DFT results

## Cs₄Se₂TeS₃ (P1, No. 1), P1-type order, 25% pairs of dissimilar atoms
LC-ωPBE results
remark: doubtful: it includes the strain energy of another functional's geometry
energy relative to the P1 ordering with 75% unlike pairs: -0.179 meV per atom

## As₅P₃ (P1, No. 1), P1-type order, 42% pairs of dissimilar atoms
vdW-DF-cx results
remark: doubtful: it includes the strain energy of another functional's geometry
energy relative to the P1 ordering with 75% unlike pairs: -10.29 meV per atom